Computed values

[PBE0-D3(BJ)] the gas-phase reaction Pt(EtCp)Me3 → PtMe3 + EtCp: shortest Pt-C bond length to the leaving ligand in the reactant = 2.303 angstrom, d_max(Pt-C) to the leaving ligand in the reactant = 2.328 angstrom, total Mayer-Wiberg bond order to the leaving ligand = 0.84, QTAIM charge of the leaving ligand in the reactant = -0.16 e, electronic bond dissociation energy without fragment relaxation = 462 kJ mol⁻¹